Computed values

At the ωB97M-V//PBE0-D3(BJ) level, the gas-phase reaction W(CO)5(CNMe) → W(CO)4(CNMe) + CO (CNMe: methyl isocyanide) (remark: this method missed its lab check) shows a Gibbs energy of reaction at 700 K and 1 bar of 63 kJ/mol.